Task: estimate the optB88-vdW//rev-vdW-DF2 result for SiH$_3$SiH$_2$SiH$_2$ on the Si-terminated (111) surface of CoSi$_2$ precovered with 5.4 Co/nm² (A = 1.12 nm²) (remark: the same calculation in rev-vdW-DF2 missed its lab check on clean surfaces; an adsorbate has partly split).
Answer: formation energy (reference species: SiH$_4$(g), H$_2$(g)) -3.55 eV

Task: estimate the r²SCAN result for an O vacancy near the interface of SiO2 on Ge(001) (4.0 Å into the amorphous SiO2 from interface 2, at a site bonded to 2 Si, Fermi level at the VBM of Ge, against O2 molecules) (remark: one site in one model; not checked against measurements).
Answer: defect formation energy in charge state 0 5.44 eV

Q: What does HISS give for S on Si's site near the interface of pseudomorphic Si0.75Ge0.25 on Si(001) (2.1 Å into the Si from interface 1, at a site bonded to 4 Si, Fermi level at the VBM of Si0.75Ge0.25, against orthorhombic S8 and Si) (remark: one site in one model; not checked against measurements)?
A: The defect formation energy in charge state +2 is 0.56 eV, the defect formation energy in charge state +1 is 0.90 eV and the defect formation energy in charge state 0 is 1.92 eV.

Q: What does HSE give for H interstitial near the Si$_4$O$_5$N$_2$–Si(001) interface (1.3 Å into the Si from interface 1, bonded to 1 N at charge +1, bonded to 1 Si at charge -1, Fermi level at the VBM of Si, against H2 molecules) (remark: one site in one model; its depth differs with its charge; not checked against measurements)?
A: The defect formation energy in charge state +1 is -0.25 eV.